According to RPA@r²SCAN, tetragonal MgHgS2 in #115 has a formation enthalpy of -1.00 eV atom⁻¹.
At the LDA level, tetragonal HfTiSi in #139 (remark: doubtful: it includes the strain energy of another functional's geometry) shows a formation enthalpy of -0.77 eV atom⁻¹.
At the r2SCAN level, tetragonal CaPtN in #131 (+4.5% biaxial strain in the (110) plane) shows an ε_⊥ (normal to the (110) plane) of -4.304 %.
At the HSE06 level, tetragonal VIr2Zn in #123 shows a formation enthalpy of -0.51 eV atom⁻¹.
According to LDA, tetragonal Mg2SiGeAs4 in #82 has a formation enthalpy of -0.28 eV atom⁻¹.
According to TM, hexagonal Na2AgInSe2 in #187 has a V/N of 22.6 Å^3/atom.
At the PBEsol level, tetragonal Ti5Ru3 in #123 shows a c33 of 311.9 GPa, a c44 of 88.05 GPa, a ν_VRH of 0.283, an isotropic aggregate V_P of 6.453 km s⁻¹, a speed of sound (shear waves, polycrystal) of 3.547 km s⁻¹ and an elastic Debye temperature θ_D of 481.7 K.
According to DD-RSH-CAM, orthorhombic In2Ga2PAs3 in #42 has a calculated band gap E_g of 0.85 eV.
At the PBEsol level, tetragonal LaTaN2S in #99 shows a calculated band gap E_g of 0.93 eV.
According to PBEsol, TiMoPtAl3 in Amm2 (remark: without LO-TO splitting) has a highest-frequency Γ mode without LO–TO splitting of 371 cm⁻¹.
According to r2SCAN, monoclinic Ta2WCN2 in #8 has a density of states within about 0.2 eV of the Fermi energy of 0.055 states/eV per atom and a direction-averaged ρλ of 93.89 10⁻¹⁶ Ω m².
At the PBEsol level, orthorhombic GaAl5Sb6 in #25 (remark: without LO-TO splitting) shows a highest-frequency Γ mode without LO–TO splitting of 331 cm⁻¹.
At the rMS-RPBEl level, TiVRuC in P-3m1 (remark: doubtful: it includes the strain energy of another functional's geometry) shows a formation enthalpy of -0.49 eV atom⁻¹.
At the PBEsol level, tetragonal Li2BeSnS4 in #82 shows an electron effective mass of 0.43 m0.
According to M06-SX, orthorhombic CsVTe3 in #20 has a calculated band gap E_g of 0.00 eV.
According to OFR2, tetragonal Li4HfS4 in #121 has a calculated band gap E_g of 3.20 eV.